HfTa₃Cr₈ in P4̄m2 by HSE → average DOS within approximately ±0.4 eV of the Fermi level 0.485 states/eV per atom, Voigt–Reuss–Hill shear modulus 82.70 GPa, aggregate Young's modulus Y (VRH) 224.3 GPa, C11 382.7 GPa, C12 172.7 GPa, C13 223.2 GPa
Ti₂NiAl₈ in P4/mmm by GGA-PBEsol → average DOS within approximately ±0.4 eV of the Fermi level 0.492 states/eV per atom, Voigt–Reuss–Hill shear modulus 68.35 GPa, aggregate Young's modulus Y (VRH) 171.2 GPa, C11 212.6 GPa, C12 50.18 GPa, C13 80.70 GPa